We ran optB88-vdW//rev-vdW-DF2 on the reaction MoH2Cp2* → MoH2(Cp)* + (Cp)* on Mo(321) (remark: this method puts whole depositions too far uphill) and found that its reaction energy (each species adsorbed separately) is -1.55 eV.
We ran optB88-vdW//rev-vdW-DF2 on Ta(CH₃O)₂* dissociation into Ta(CH₃O)* + CH₃O* on the nitrogen-terminated (101̄1) surface of ε-TaN (remark: this method puts whole depositions too far uphill) and found that its reaction energy (each species adsorbed separately) is -0.05 eV.